crystal  system  method  remark  C_Q (e²qQ/h) of ⁷¹Ga [MHz]
InGaZnO4 (amorphous, quench rate = 270 K/ps)  Ga atom (bonded to 4 O at 1.82 to 1.91 Å), quenched, defect-free, sample ID 6  r²SCAN with semicore states  such values missed their lab check; a learned potential made the glass  -27.1